Crystal  Symmetry  Case  Theory  Remark  Result
GeLaRu3Si  P6_3/mmc  -  DFT-PBE  doubtful: it includes the strain energy of another functional's geometry  E_f -0.50 eV atom⁻¹
TaV3C4  P-6m2  -  DFT (LDA)  -  theoretical electronic band gap 0.00 eV
Ge3S3Sb2Te3  Cm  under biaxial strain of +0.75% in the (100) plane  DFT-PBEsol  -  total energy per atom referenced to zero strain 0.557 meV atom⁻¹; ⟨σ∥⟩ (tension positive) 0.560 GPa
MgAs2O6  P42/mnm  on the lattice of MgSb2O6  DFT-PBEsol  -  nearest-neighbor distance averaged over all atoms 1.954 angstrom; mean distance between the arsenic site and the 6 closest atoms 1.962 angstrom
CaHfO8Ta2  P2  -  DFT-PBEsol  doubtful  electron band mass 2.13 m_0
Ba2InNbO6  P4/mmm  under biaxial strain of -1% in the (001) plane  SevenNet-l3i5 (machine-learned potential)  -  total energy per atom referenced to zero strain 2.720 meV atom⁻¹; ⟨σ∥⟩ (tension positive) -2.947 GPa
In2GaAlSb4  P-4m2  -1.2% biaxial strain in the (001) plane  DFT-PBEsol  -  εzz (z normal to the (001) plane) 1.231 %
ordered InAl0.5Ga0.5O3  R3  P = 9 GPa  DFT-PBEsol  -  length of lattice vector a 5.152 angstrom; c-axis length 13.25 angstrom; theoretical density 6.906 g/cm³; nearest-neighbor distance averaged over all atoms 1.932 angstrom; shortest Al–neighbor distance in the first coordination shell 1.867 angstrom; distance from aluminum to the furthest atom in its first coordination sphere 1.950 angstrom
CsCl-type AuCs  Pm-3m  uniaxial strain ∥ [001]: +2.4%  HSE06@PBE  -  theoretical minimum vertical band gap 1.963 eV
BaP2  P6/mmm  -  DFT-PBE  -  density of states within about 0.2 eV of the Fermi energy 0.463 states/eV per atom
GePbSSe  Pm  under biaxial strain of +1.2% in the (001) plane  rev-vdW-DF2  -  atomic volume 25.6 A^3/atom
ordered BeSn0.5Si0.5N2  I-4  -  DFT (LDA)  -  atomic volume 9.4 A^3/atom